At the DFT (r2SCAN) level, tetragonal La₃Ru₂Ag (P4/mmm, no. 123) shows a formation energy of -0.22 eV/atom.